DFT results

1. GeBi₂Sb₂Te₇ (P3m1, #156), hafnium atom occupying an antimony lattice site (HfSb) (site 1 of 2), 1 of 6 replaced: SevenNet-l3i5 (machine-learned potential) (remark: doubtful: it includes the strain energy of another functional's geometry) energy of substitution -1.45 eV
2. Ta₂NbVO₁₀ (Pm, #6): PBEsol (remark: doubtful) m_e* 1.94 mₑ
3. gray antimony (Sb), (0001) facet, 14.7 Å thick film: PBEsol (remark: doubtful: the k-mesh, or the interpolation on it, may be too coarse) WF 4.24 eV [lab value: Sb (rhombohedral, R-3m): work function 4.6 eV]
4. (112̄0) CuPt-ordered InAs₀.₅Sb₀.₅ surface, 8.9 Å thick film: RPBE ionisation energy 4.56 eV
5. ordered Zr₀.₅Ti₀.₅H (Pm, #6): r2SCAN density of states within about 0.4 eV of the Fermi energy 0.533 states/eV per atom
6. alpha-quartz GeO2 (P3121): LDA calculated min. direct gap 3.466 eV [lab value: band gap 6.6 eV (hexagonal, quartz type)]
7. FeCoNi (Imm2, #44), neutral interstitial boron atom (Bᵢ), supercell of 27 atoms: PBE density of states within about 0.4 eV of the Fermi energy 1.048 states/eV per atom, spin polarisation near the Fermi level -40.74 %, total spin moment per cell 40.48 Bohr magnetons, maximum local spin moment 2.486 Bohr magnetons
8. (112̄0) ordered Ge₀.₇₅Si₀.₂₅ surface (R3m, #160), H-terminated 4.0 Å slab: PBEsol calculated min. direct gap 2.051 eV
9. TiVO₄ (P1, #1), neutral vanadium monovacancy (v_V), supercell of 36 atoms: r2SCAN total spin moment per cell 1 Bohr magnetons, maximum local spin moment 0.379 Bohr magnetons
10. Li₃TlSe₃ (Pm3̄m, #221): PET-MAD-S 1.6 (machine-learned potential) ΔE_f -0.83 eV/atom
11. (101̄0) AgCu₂ surface (P3̄m1, #164), 7.0 Å thick film: PBEsol WF 4.58 eV
12. (112̄0) O3-type NaCrS₂ surface, 5.3 Å thick film: PBEsol γ_surf 0.84 J m-2